| Formula | Symmetry | Method | ΔEf [eV/atom] |
|---|---|---|---|
| Cs₂AgSbI₆ | No. 225 | PBE | -0.95 |